Computed values

compound & system & functional & remark & common logarithm of the fraction of sites occupied by the intact molecule at equilibrium at 250 °C, disregarding reactions \\
\hline
amorphous SiO2 with 4.1 OH per nm² & (tert-butyl)(dimethylamino)dimethylsilane adsorbed, 1.45 nm² cell, gas at 10 Pa & transition-state theory on r²SCAN+rVV10 & not checked against measurements; one patch of a glass that a learned potential made; the slab has a lower form & -5.8 \\